HSE06 run on K4SeS3 in No. 156 (remark: doubtful: it includes the strain energy of another functional's geometry) finished: mixing energy relative to KS and KSe in the P63/mmc structure = 6.010 meV per atom